Simulation summary

1. step Mo((CH3)3CN)2(NH2)* -> Mo((CH3)3CN)2* + NH2* on the Mo/N-terminated β-Mo2N(001) slab: harmonic transition-state theory on optB88-vdW//rev-vdW-DF2 (remark: the same calculation in rev-vdW-DF2 missed its lab check on barriers; the program warned about an electronic state) log10(kf/s⁻¹) at 200 °C 8.4, log10(kf/s⁻¹) at 300 °C 9.4, log10(kf/s⁻¹) at 400 °C 10.0, common logarithm of the rate constant of the back reaction in s⁻¹ per site, at 300 °C and unit coverages 7.2
2. MoBr4* dissociation to MoBr3* + Br* on O/Mo(110) with 10.7 O atoms/nm², simulation cell of 1.12 nm² in the surface plane: harmonic transition-state theory on r2SCAN+rVV10//rev-vdW-DF2 (remark: the same calculation in rev-vdW-DF2 missed its lab check on clean surfaces' barriers; a bond is so stretched that an adsorbate may be little more than its pieces; the layer rearranges into a higher form than its reference, and a lower one may exist; it may split as it lands; the layer has a lower arrangement that the search missed; may be too fast, as any rise to the separated fragments isn't counted) log10(kf/s⁻¹) at 200 °C 11.7, log10(kf/s⁻¹) at 300 °C 11.9, log10(kf/s⁻¹) at 400 °C 12.0
3. loss of one H atom from adsorbed SiH3I to the surface, forming SiH2I* and H*, on Si-terminated Mo5Si3(110): harmonic transition-state theory on rev-vdW-DF2 (remark: this method missed its lab check on barriers; it probably has a faster way to split; no saddle, as the path falls straight to the products) log10(kf/s⁻¹) at 200 °C 11.2, log10(kf/s⁻¹) at 300 °C 11.6, log10(kf/s⁻¹) at 400 °C 11.8, common logarithm of the rate constant of the back reaction in s⁻¹ per site, at 300 °C and unit coverages 5.1, reactive sticking coefficient at 300 °C (log10) 0.0
4. *Co(CO)3(NO) decomposition to *Co(CO)3 + *NO over the Si-terminated (111) facet of CoSi2 already covered by 8.1 Cl adatoms per nm², simulation cell of 1.12 nm² in the surface plane: harmonic transition-state theory on optB88-vdW//rev-vdW-DF2 (remark: the same calculation in rev-vdW-DF2 missed its lab check on clean surfaces' barriers; the surface itself rearranges; only an estimate, as no saddle converged; may be too fast, as any rise to the separated fragments isn't counted) log10(kf/s⁻¹) at 200 °C -11.8, log10(kf/s⁻¹) at 300 °C -7.4, log10(kf/s⁻¹) at 400 °C -4.3, decadic logarithm of the reactive sticking coefficient at 300 °C in the absence of blocking by the layer -20.7